DFT results

| compound | symmetry | functional | result |
|---|---|---|---|
| MgLi₂I₄ | Cmmm | DFT-r2SCAN | ΔE_f -1.5 eV per atom |
| Pt₃Co₇Fe₂ | Cm | DFT-PBEsol | a-axis lattice constant 13.20 Å; unit-cell edge length b 2.616 Å; lattice parameter c 8.286 Å; calculated density 12.88 g/cm3; average nearest-neighbor distance ⟨d_NN⟩ 2.447 Å; β (conventional cell) 90.01 ° |